First-principles data

r2SCAN gives monoclinic I₂O₅ (C2, monoclinic) a magnetic moment per atom of 0.00 μB/atom.
r2SCAN gives Sr2BiTaO6 (C2/m) a magnetic moment per atom of 0.00 μB/atom.